Computed values

* Sc2NiSi6 [Cmmm], elements: metals: r2SCAN meta-GGA energy cost of the most favourable interchange of two atoms of different species 2.46 eV
* ZrMn6AlSn5 [P-6m2]: r2SCAN meta-GGA energy cost of the most favourable interchange of two atoms of different species 0.06 eV
* Sb4TeSe5 [P2/m], elements: metals: r²SCAN+rVV10 energy cost of the most favourable interchange of two atoms of different species 1.32 eV
* RbRhTe2 [R-3m], elements: metals: r2SCAN meta-GGA energy cost of the most favourable interchange of two atoms of different species 2.19 eV